DFT results

We ran r2SCAN meta-GGA on a dilute Re impurity in tetragonal titanium nitride (Ti8N5) [No. 115] and found that its heat of solution of rhenium on the titanium sublattice is 1.44 eV, its Ti-site substitutional solution enthalpy of Re at solute saturation is 2.02 eV and its misfit volume of substitutional rhenium on the titanium sublattice is -2.0 Å^3.